Task: estimate the HSE06 result for NaCuAsO4 (I-4).
Answer: net magnetization 0.14 μB per atom

Task: estimate the HSE06 result for Nb2MoRu (Fm-3m) (remark: doubtful: it includes the strain energy of another functional's geometry).
Answer: formation energy from the elements -0.38 eV atom⁻¹

Task: estimate the HISS result for MnGaSn (I4mm) (+1% biaxial strain in the (001) plane).
Answer: computed VBM–CBM gap 0.00 eV

Task: estimate the GFN1-xTB (tight binding) result for β-Sn (I41/amd) (+2% biaxial strain in the (110) plane, other dimensions held).
Answer: wavenumber of the lowest-lying optical phonon at the Brillouin zone centre (negative if imaginary) -55.99 cm^-1

Task: estimate the rVV10 result for BI3 (P63/m) (at 4 GPa).
Answer: computed VBM–CBM gap 1.98 eV

Q: What does PBEsol on HSE06 bands + spin-orbit coupling give for strontium monotelluride (SrTe) (P63/mmc) (uniaxially strained by +2.4% along [11-20])?
A: The orientation-averaged electron mobility at 300 K is 49.76 cm² V⁻¹ s⁻¹, the electron mobility parallel to the applied stress at 300 K is 72.75 cm² V⁻¹ s⁻¹, the mean electron mobility transverse to the applied stress at 300 K is 38.27 cm² V⁻¹ s⁻¹, the direction-averaged hole drift mobility at 300 K is 57.12 cm² V⁻¹ s⁻¹, the μp (∥ stress, 300 K) is 53.76 cm² V⁻¹ s⁻¹ and the average μh normal to the stress axis at 300 K is 58.81 cm² V⁻¹ s⁻¹.

Task: estimate the HSE06 result for Cu2PtIn (I4/mmm).
Answer: average DOS within approximately ±0.2 eV of the Fermi level 0.267 states/eV per atom and avg. Fermi velocity vF 12.79 10⁵ m/s

Q: What does PBEsol give for NiAs-type PtSn?
A: The basal-plane resistivity scaling figure of merit (ρ0λ) is 8.554 10⁻¹⁶ Ω m² and the ρλ along the c-axis is 16.09 10⁻¹⁶ Ω m².

Task: estimate the optPBE-vdW result for HfCo2Cu (P4/mmm).
Answer: average volume per atom 13.2 Å³/atom

Q: What does HSE12s+SOC give for BaCu4As2 (Cmmm) (+1.2% (100) biaxial strain) (remark: doubtful)?
A: The strain energy per atom is 2.335 meV/atom.

Q: What does PBEsol give for Ba2CaSeO6 (Fm-3m)?
A: The wavenumber of the lowest-lying optical phonon at the Brillouin zone centre (negative if imaginary) is 114.1 cm^-1, the lattice thermal conductivity at 300 K, averaged over x, y and z is 5.598 W/m-K and the average lattice thermal conductivity of the isotopically pure crystal at 300 K is 5.668 W/m-K.

Q: What does r2SCAN give for SrZn2P2 (I4/mmm)?
A: The hole eff. mass (directional harmonic avg.) is 0.331 m₀.

Task: estimate the HSE06@PBE result for RbYS2 (R-3m) (at 2 GPa).
Answer: computed Eg (direct) 3.952 eV

Task: estimate the PBEsol result for HfW3 (P4/mmm) (in the unit cell of HfNb3).
Answer: phonon-limited basal-plane resistivity at 300 K 13.91 uOhm cm, c-axis ρe-ph at 300 K 15.01 uOhm cm, λ 0.606 and average distance an electron travels between collisions at 300 K 5.896 nm

Q: What does HISS give for Mg2YBiO6 (R3)?
A: The computed Eg (direct) is 4.833 eV.

Task: estimate the HSE06 result for NiCu (Amm2).
Answer: average DOS within approximately ±0.2 eV of the Fermi level 0.289 states/eV per atom, near-EF spin polarization -10.28 % and largest on-site spin moment 0.968 Bohr magnetons

Task: estimate the optB88-vdW result for AgPbSb (F-43m).
Answer: average volume per atom 28.8 Å³/atom

Q: What does SevenNet-l3i5+D3(BJ) (machine-learned potential) give for Ba4Nb2O9 (P63/m)?
A: The formation energy from the elements is -2.87 eV atom⁻¹.

Q: What does SevenNet-0 (machine-learned potential) give for CaCdNH (P63mc)?
A: The formation energy from the elements is -0.29 eV atom⁻¹.

Q: What does HSE06+D3(BJ) give for BiRhCl6 (C2) (in the unit cell of BiRhBr6) (remark: without LO-TO splitting)?
A: The highest optical phonon frequency at Γ is 312 cm^-1.

Task: estimate the r²SCAN+SOC result for TaPt2 (I4/mmm).
Answer: computed VBM–CBM gap 0.00 eV

Task: estimate the MACE-MPA-0 (machine-learned potential) result for Na2LaO6I (R-3) (remark: without LO-TO splitting).
Answer: highest optical phonon frequency at Γ 693 cm^-1

Q: What does r2SCAN give for TiO2(B) (C2/m)?
A: The incompressibility is 200 GPa.
Experiment gives TiO2 (rutile, P42/mnm) a bulk modulus of 211 GPa.

Q: What does HSE06 give for AgCuBi (C2/m)?
A: The computed VBM–CBM gap is 0.00 eV.